First-principles data

[r²SCAN+U] Ca3Ge3Mo2O12 (space group Ia-3d): highest lattice vibrational frequency = 816 1/cm, average phonon wavenumber = 376 1/cm, θ_D (from mean phonon frequency) = 720 K, widest phononic band gap = 113 1/cm, energy of zero-point lattice vibrations = 69.8 meV/atom, mass-specific isochoric heat capacity at 298 K = 0.518 kJ/(kg K)
[r2SCAN meta-GGA] tetragonal BaLa2S5Zn (space group I4/mcm): highest lattice vibrational frequency = 388 1/cm, highest zone-center longitudinal optical phonon frequency = 388 1/cm, average phonon wavenumber = 165 1/cm, θ_D (from mean phonon frequency) = 316 K, widest phononic band gap = 53 1/cm, energy of zero-point lattice vibrations = 30.6 meV/atom